{"formula": "I4/mmm Na₂HgO₂ (001) on Fm3̄m Cs₂PbCl₆ (100)", "xc": "r2SCAN+rVV10", "work of separation [J/m²]": 0.210, "shortest distance across [Å]": 2.86, "interface dipole [eV]": -1.05}
{"formula": "Re in contact with InGaP₂ (001)", "xc": "r²SCAN", "interface energy [J/m²]": 1.20}
{"formula": "Fd3̄m Si (100) with an I4₁/amd ThCl₄ (001) overlayer", "xc": "r2SCAN+rVV10 with HSE06 band edges", "valence offset (film less substrate) [eV]": -3.37, "conduction offset (film less substrate) [eV]": 0.596}
{"formula": "rhombohedral Cr₂O₃ (chromia)", "sg": "R3̄c", "xc": "r²SCAN", "formation energy [eV per atom]": -2.44, "experimental value": "formation enthalpy = -1134.7 kJ/mol, or -2.3521 eV/atom (eskolaite, 298 K)"}